formula & system & theory & remark & result \\
\hline
In-Ga-Zn oxide (amorphous, 1:2:1 metal atomic ratio) & Ga atom (bonded to 6 O; to 5 O without the defect; 3.67 Å from the defect) at an O vacancy with one H 2.4 Å away (charge -1; as H on metal; the missing O was bonded to 3 Ga; the metals nearest to the vacant site are Ga at 1.4 Å, Zn at 2.0 Å, Ga at 2.3 Å, Zn at 3.0 Å and Ga at 3.2 Å) & LAK on r²SCAN geometries & such values missed their lab check; a learned potential made the glass; metals trap two of the electrons, and in HSE06 such forms are almost never as stable as charge +1 & gallium-71 quadrupolar coupling C_Q 16.3 MHz \\
unpassivated Si(100) reconstructed into asymmetric dimers with p(2×2) periodicity & band of the torsion of CH3 bonded to N (mixed with the motion of the slab's own bonds; 3 modes per cell) at the reacting site after the step HfCp(NMe2)3 → Hf(C5H5)(NMe2)2* + NMe2*, computational cell 1.2 nm² in area & rev-vdW-DF2 & the product may have lower forms; less sure, as it couples to atoms that were held & harmonic band position averaged over modes with intensities as weights 348 1/cm \\
Sn in the Σ5 (001) twist grain boundary of FCC Rh & 1 solute atom per 0.72 nm² & r2SCAN & this method missed its lab check & segregation energy at the preferred site with respect to the substitutional position in bulk Rh (negative = exothermic) -0.54 eV \\
baddeleyite (zirconia) & Si$_{\mathrm{Zr}}$–F$_{\mathrm{O}}$ complex, defect charge +1, O site with CN = 3, C1 point symmetry & PBEsol at r²SCAN's lattice & - & average distance between the defect Si atom and 3 neighboring O atoms 1.758 Å; average distance between the defect F atom and 2 neighboring Zr atoms 2.192 Å \\
C-type yttrium oxide & O$_{\mathrm{i}}$–Al$_{\mathrm{Y}}$ complex, charge +1, spin 1/2, on the Y site with 6 O at a mean 2.28 Å, about C1 symmetry, nucleus: Y with 6 O at 2.22 to 2.36 Å, 2.32 Å from the atom with the most spin & PBEsol on HSE06 geometries & this charge is never the stable one & Voronoi spin population of the atom -0.006 electrons \\
3R-molybdenum disulfide & Pt$_{\mathrm{Mo}}$ & G0W0@r²SCAN + r²SCAN+rVV10 relaxation energies & spin-orbit coupling matters here, and is left out; less sure for a partly filled d or f shell; a charge may not be stable; not converged with the cell's size; not checked against measurements & (-1/-2) CTL above the VBM 1.24 eV \\
In-Ga-Zn oxide (amorphous, 2:1:2 metal atomic ratio) & O atom (bonded to 2 In and 1 Ga; 3.30 Å from the defect) at an O vacancy (charge +2; the missing O was bonded to 2 In, 1 Ga and 1 Zn; nearest metals Ga at 2.1 Å, Zn at 2.4 Å, In at 2.4 Å, In at 2.7 Å and Ga at 3.0 Å) & HSE06 on r²SCAN geometries & such values missed their lab check; a learned potential made the glass; includes a lasting rearrangement of the glass & ¹⁷O quadrupole coupling C_Q (eQV_zz/h) 4.75 MHz \\
monoclinic hafnium oxide & Si$_{\mathrm{Hf}}$–Si$_{\mathrm{Hf}}$ complex, charge +1, spin 1/2, about C1 symmetry, nucleus: O with 3 Hf at 2.02 to 2.17 Å, 4.8 Å from the atom with the most spin & r²SCAN on HSE06 geometries & the sign means little, as η is near 1 & ¹⁷O C$_Q$ -0.50 MHz \\